crystal & symmetry & system & functional & remark & electronic DOS in a window of about ±0.2 eV centered on the Fermi energy [states/eV per atom] \\
\hline
IrCu3 & P63/mmc & (10-10) surface, 4.5 Å film & r2SCAN+D3(BJ) & - & 0.771 \\
SnCoGe & F-43m & (110) surface, 6.2 Å film & DFT-LDA & doubtful: the k-mesh, or the interpolation on it, may be too coarse & 0.755 \\